Calculated properties

Task: estimate the r²SCAN result for a Zn atom (with a share of the trapped electrons; neighbours O at 2.02, 2.06 and 2.17 Å; nearest metal Zn at 2.51 Å; 3.29 Å from the defect) at an O vacancy holding one H (charge -1; as H on metal; the missing O was bonded to 4 Zn; nearest metals Zn at 1.8 Å, Zn at 1.8 Å, Zn at 2.2 Å, Zn at 2.7 Å and Zn at 3.3 Å) in amorphous Ga-Zn-O with Ga:Zn = 1:5 (remark: not checked against measurements; a learned potential made the glass; metals trap two of the electrons, and in HSE06 such forms are almost never as stable as charge +1; without the cell's charged background, about 0.2 eV higher per unit of positive charge; with the core hole its sign may differ).
Answer: initial-state Zn 1s core-level shift (CLS) from the mean Zn binding energy in the defect-free film 0.62 eV and initial-state zinc 1s core-electron binding energy minus that of the same atom without the defect 0.60 eV

Task: estimate the r²SCAN+rVV10 result for HfCl4 adsorbed on a full inhibitor layer of bis(dimethylamino)dimethylsilane (bound by SiMe2(NMe2)2 → SiC4H12N* + C2H6N*; 1.3 per nm²) on bare C54-phase TiSi2(001) (1.57 nm² of surface per supercell) (remark: it binds more strongly between the inhibitors; the slab has a lower form).
Answer: closest approach of the molecule's Hf to any inhibitor C atom 2.64 Å, shortest chlorine–titanium distance, from the molecule to the surface 2.71 Å and precursor Hf height relative to the top of the undisturbed layer (highest heavy atom) 1.5 Å

Q: What does CCSD(T)//ωB97X-D3(BJ) give for the gas-phase dissociative ionization e⁻ + PO2H → PO2⁺ + H + 2 e⁻ (remark: not checked against measurements)?
A: The 0 K thermochemical threshold energy is 14.14 eV.

Q: What does r²SCAN+rVV10 give for polar orthorhombic (Pca21) Hf0.5Zr0.5O2 with In on 12.5% of the cation sites and Ta on 12.5% of the cation sites (all stresses relaxed to zero, one SQS model Hf12Zr12In4Ta4O64, homogeneous (not domain-wall) switching with polar and spacer layers swapped) (remark: not checked against measurements)?
A: The energy barrier for polarization reversal is 61.1 meV per formula unit, the reaction energy of polarization switching, E_final − E_initial, without dopant rearrangement is -1.5 meV per formula unit and the ferroelectric polarization Ps along c, half of the total reversal 2P_s is 53.5 μC/cm2.

Q: What does HSE06 (relaxed in HSE06) give for fluorine incorporated in place of oxygen in an amorphous In-Ga-O network (In-to-Ga ratio of 1 to 1) (on O site, pre-defect bond distances 2.02 Å to Ga and 2.09/2.17/2.33 Å to In, EC − EF = 0, w.r.t. ½F2 and ½O2) (remark: a learned potential made the glass; not checked against measurements; one site in one model)?
A: The energy required to form the defect in charge state +1 is -0.35 eV.

Task: estimate the harmonic transition-state theory on r²SCAN+rVV10//rev-vdW-DF2 result for the splitting of an adsorbed H2 molecule into 2 H adatoms on F-precovered Mo(110), F coverage 7.1 nm⁻² (slab area 1.12 × 10⁻¹⁴ cm² per cell) (remark: the same calculation in rev-vdW-DF2 missed its lab check on clean surfaces' barriers; the layer rearranges into a higher form than its reference, and a lower one may exist; the saddle has no imaginary mode on a rigid slab; the saddle is mainly another motion than the bond's breaking).
Answer: log10(kf/s⁻¹) at 200 °C 12.4, log10(kf/s⁻¹) at 300 °C 12.5 and log10(kf/s⁻¹) at 400 °C 12.6

Q: What does PBE0-D3(BJ) give for the gas-phase reaction Sr(hfac)2 → Sr(hfac) + hfac (hfac: hexafluoroacetylacetonato)?
A: The Sr-O internuclear distance to the outgoing ligand in the undissociated reactant is 2.392 Å, the total Wiberg-Mayer bond index to the leaving ligand is 0.26, the q_Bader(leaving ligand) in the reactant is -0.87 e and the vertical electronic dissociation energy (unrelaxed fragments) is 563 kJ/mol.

Q: What does LC-ωPBE-D3(BJ)/SMD//B3LYP-D4 give for the aqueous cleavage of the Si-Si bond of Si(SiH3)F2-SiH3 (a cluster model of silicon) by HF2⁻ with NH4⁺ (3 further explicit waters, etchant at 1 mol/L, its parts already together, associative path) (remark: this method missed its lab check)?
A: The free energy of the pre-reaction complex with respect to the isolated reactants at 25 °C is 21.1 kJ/mol, the ΔG‡(TS1) vs. separated reactants (Si–F formation, 25 °C) is 24.4 kJ/mol, the Gibbs free energy of the first intermediate (adduct) relative to the separated reactants at 25 °C is 2.3 kJ/mol, the G_rel of intermediate 2 after bond scission and attachment of a new group to the center (25 °C, reference: separated reactants) is 76.4 kJ/mol, the free-energy change for forming the third intermediate (cleaved bond, new group at the reaction centre) from the separated reactants at 25 °C is 55.0 kJ/mol and the ΔG(separated reactants → product complex) at 25 °C is -117.3 kJ/mol.

Task: estimate the HSEsol result for a rhenium substitutional on gallium in wurtzite GaN (most favourable atomic arrangement for each defect charge) (remark: not checked against measurements).
Answer: relaxation volume ΔV_rel of the +2 charge state, Fermi energy at the valence band edge 5.3 Å3, relaxation volume ΔV_rel of the +2 charge state, Fermi energy at the conduction band edge 17.1 Å3, gradient of formation energy against tensile biaxial strain, (001) plane, charge +2, p-type limit (EF at VBM) -191 meV/% and formation energy change per unit tensile strain under [100] uniaxial stress, q = +2, EF at the valence band maximum -64 meV/%

Q: What does r²SCAN on HSE06 geometries give for O on C's site next to a vacancy of C in 4H-SiC (P63mc) (4H polytype, charge +1, spin 1/2, on the hexagonal site of C and the quasi-cubic site of C, about Cs symmetry, nucleus: Si with 3 C at 1.87 to 1.91 Å and 1 Si at 2.62 Å, with the most spin, mean of 2 alike)?
A: The Voronoi spin population of the atom is 0.227 electrons.

Q: What does transition-state theory on HSE06-D3(BJ)//r²SCAN+rVV10 give for the reaction O-H* + MoCl5 → O-MoCl4* + HCl at a full inhibitor layer of butylphosphonic acid (bound by BuPO3H2 + OH* → PC4H10O3* + H2O; 1.4 per nm²), less one molecule per cell, on amorphous WO3 with 4.1 OH/nm² (model of the native oxide on W) (10 Pa gas pressure, 1.46 nm² cell) (remark: not checked against measurements; one patch of a glass that a learned potential made; with estimated vibrations)?
A: The base-10 logarithm of the unimolecular rate constant from the adsorbed state in s⁻¹ at 400 °C is 6.7.

Task: estimate the r²SCAN result for a boron interstitial defect in face-centered cubic Au (ground-state configuration along the migration path) (remark: the same calculation in PBEsol missed its lab check).
Answer: trace of the relaxation volume tensor 10.1 Å3

Q: What does optB88-vdW//rev-vdW-DF2 give for the reaction Al(CH2CHCH2)* → Al* + CH2CHCH2* on Al/Ni-terminated NiAl(110) (remark: this method puts whole depositions too far uphill)?
A: The ΔEr (each adsorbed species calculated separately) is 0.81 eV.

Task: estimate the r²SCAN result for an O atom (bonded to 1 In, 1 Ga and 2 Zn; 3.15 Å from the defect) at an O vacancy (charge +2; the missing O was bonded to 1 In, 1 Ga and 2 Zn; nearest metals In at 2.2 Å, Zn at 2.6 Å, Zn at 2.8 Å, Ga at 2.9 Å and Zn at 3.0 Å) in amorphous phase of In-Ga-Zn-O with 5:1:6 cation stoichiometry (remark: not checked against measurements; a learned potential made the glass; the structure isn't a minimum in HSE06; without the cell's charged background, about 0.2 eV higher per unit of positive charge; with the core hole its sign may differ).
Answer: initial-state O 1s core-level shift (CLS) from the mean O binding energy in the defect-free film -0.04 eV and initial-state oxygen 1s core-electron binding energy minus that of the same atom without the defect -0.04 eV

Task: estimate the harmonic transition-state theory on r²SCAN+rVV10//rev-vdW-DF2 result for the reaction CH2NCH* → CH2N* + CH* on Ru/Si-terminated CsCl-type RuSi(110) (remark: the same calculation in rev-vdW-DF2 missed its lab check on barriers).
Answer: log10(kf/s⁻¹) at 200 °C 2.6, log10(kf/s⁻¹) at 300 °C 4.3, log10(kf/s⁻¹) at 400 °C 5.6 and log10 kb (s⁻¹ per site, unit coverages) at 300 °C -0.9

Task: estimate the PBE0-D3(BJ)//ωB97X-D3(BJ) result for the gas-phase dissociative ionization e⁻ + GaCl3(NMe3) → GaCl2(NMe3) + Cl⁺ + 2 e⁻ (remark: not checked against measurements).
Answer: 0 K thermochemical threshold energy 17.45 eV

Q: What does r²SCAN-D4//PBE0-D3(BJ) give for the gas-phase reaction Al(CH3CH(CH3)O)(N(CH3)2)2 → Al(CH3CH(CH2)O)(N(CH3)2) + HN(CH3)2 (remark: the same calculation in ωB97M-V missed its lab check on main-group barriers; the saddle lies below the separated products)?
A: The ΔH‡ at 298 K for one step is 145.5 kJ/mol.

Task: estimate the HSE06 ΔSCF result for an In atom (bonded to 3 O at 2.06 to 2.19 Å and 1 N at 2.16 Å; bonded to the added N; 1.0 Å into the amorphous Al2O3 from the interface) at an O vacancy with added N (charge -1; 2.6 Å into the amorphous Al2O3 from the interface) in a stack of all-amorphous Al2O3-on-InGaZnO4 stack (remark: atoms' shifts narrowly missed their lab check; one small model of the interface; includes a wider rearrangement of the stack).
Answer: In 3d CLS vs. the same atom with the defect absent 0.22 eV

Task: estimate the r²SCAN+rVV10 result for Al0.75Sc0.25N (wurtzite), La content 4.17% of cation sites (no applied stress, one SQS realization with cell contents Al34Sc12La2N48) (remark: the same calculation in HSE06 missed its lab check).
Answer: calculated band-gap energy (counting any defect levels) 3.4 eV

Q: What does r²SCAN+rVV10 give for a periodic stack of TiO2 and SnO2 (100) layers sharing one rutile lattice (P2 phase, 1/3 stacking of cation planes, no applied stress) (remark: not checked against measurements)?
A: The average Ti bond length is 1.948 Å, the smallest nearest-neighbor distance around Ti is 1.870 Å, the Ti-site ECoN is 5.3, the largest deviation of Ti from its ideal lattice site is 0.18 Å, the average Sn bond length is 2.055 Å and the smallest nearest-neighbor distance around Sn is 2.048 Å.

Q: What does ωB97X-D3(BJ) give for the reactant complex of the gas-phase abstraction MoH2Cp2 + Cl → MoHCp2 + HCl (total electron spin 1/2)?
A: The r(Mo–H) of the scissile bond is 1.66 Å, the Mo-H Mayer bond order (bond broken by the reaction) is 0.83, the Cl–H distance (bond formed in the reaction) is 2.61 Å and the Mayer bond order of the Cl–H bond formed in the reaction is 0.00.

Task: estimate the DD-r²SCAN result for the magnesium–vacancy complex (Mg_Si–Va_N) in beta-Si3N4 (P63/m) (on N bonded to 3 Si at 1.74 Å on average, magnetization 1 μB per cell at charge -2 and 0 μB per cell at charge -3) (remark: the pair isn't bound at some charges; such values missed their lab check).
Answer: free-to-bound emission linewidth at 0 K (hole capture in charge state -3) 0.58 eV

Task: estimate the r²SCAN + T-matrix and Boltzmann transport result for a phosphorus substitutional on germanium in zinc-blende Ge0.5Si0.5 (F-43m) (ordered cell, defect charge +1, scattering by free carriers not included) (remark: this method missed its lab check on dopants that give free carriers; the real, disordered material conducts heat much less well).
Answer: critical defect concentration for a 10% drop in κL at 300 K 2.1e+19 cm⁻³ and critical defect concentration for a 50% drop in κL at 300 K 3.3e+20 cm⁻³

Q: What does ωB97X-D3(BJ) give for gaseous ReOCl2 (name: dichlorooxorhenium)?
A: The vibrational wavenumber in the harmonic approximation (mode 1 out of 6, lowest first) is 108 cm⁻¹, the vibrational wavenumber in the harmonic approximation (mode 2 out of 6, lowest first) is 141 cm⁻¹, the vibrational wavenumber in the harmonic approximation (mode 3 out of 6, lowest first) is 205 cm⁻¹, the vibrational wavenumber in the harmonic approximation (mode 4 out of 6, lowest first) is 422 cm⁻¹, the vibrational wavenumber in the harmonic approximation (mode 5 out of 6, lowest first) is 444 cm⁻¹ and the vibrational wavenumber in the harmonic approximation (mode 6 out of 6, lowest first) is 1138 cm⁻¹.